rev-vdW-DF2 run on reaction Al(CH3)2Cl* → Al(CH3)2* + Cl* on Al-terminated RuAl(100) precovered with 2.5 Me-amd per nm², 1.61 nm² cell, Me-amd: N,N'-dimethylacetamidinate (remark: the saddle has no imaginary mode on a rigid slab; the layer rearranges into a higher form than its reference, and a lower one may exist) finished: Al-Cl bond length in the transition state (breaking bond) = 3.59 Å, net Bader charge of the adsorbate at the transition state = -0.50 e, change in forward activation energy on including zero-point energy = -0.02 eV
rev-vdW-DF2 run on dissociation of adsorbed Al(CH3)2Cl into adsorbed Al(CH3)2 and adsorbed Cl on the Al-terminated (110) surface of Al3Ta precovered with 8.6 Cl per nm², slab cell with a surface area of 1.4 nm² (remark: the layer has a lower arrangement that the search missed; the surface itself rearranges; the layer rearranges into a higher form than its reference, and a lower one may exist; may include a further rebuilding of the surface) finished: Al-Cl bond length in the transition state (breaking bond) = 3.16 Å, imaginary frequency of the transition state (magnitude, rigid slab) = 17 cm⁻¹, net Bader charge of the adsorbate at the transition state = -0.59 e, change in forward activation energy on including zero-point energy = -0.07 eV
rev-vdW-DF2 run on dissociation of adsorbed Al(CH3)2Cl into Al(CH3)2* and Cl* on Al-terminated NiAl(100) (remark: it probably has a faster way to split) finished: Al-Cl bond length in the transition state (breaking bond) = 3.12 Å, imaginary frequency of the transition state (magnitude, rigid slab) = 94 cm⁻¹, net Bader charge of the adsorbate at the transition state = -1.43 e, change in forward activation energy on including zero-point energy = -0.01 eV
rev-vdW-DF2 run on adsorbed AlH(CH3)2Cl → adsorbed AlH(CH3)2 + adsorbed Cl on η2-CuAl(001) with Al/Cu termination, lattice axes labelled so that b < c < a finished: Al-Cl bond length in the transition state (breaking bond) = 3.24 Å, imaginary frequency of the transition state (magnitude, rigid slab) = 23 cm⁻¹, net Bader charge of the adsorbate at the transition state = -1.28 e, change in forward activation energy on including zero-point energy = 0.00 eV
rev-vdW-DF2 run on Cl loss from adsorbed Al(CH3)2Cl to give Al(CH3)2* and Cl* on Al/Co-terminated CoAl(110) with 14.3 atoms/nm² of predeposited Al, slab cell with a surface area of 0.91 nm² (remark: further bonds break past the saddle) finished: Al-Cl bond length in the transition state (breaking bond) = 3.00 Å, imaginary frequency of the transition state (magnitude, rigid slab) = 46 cm⁻¹, net Bader charge of the adsorbate at the transition state = -0.94 e, change in forward activation energy on including zero-point energy = -0.02 eV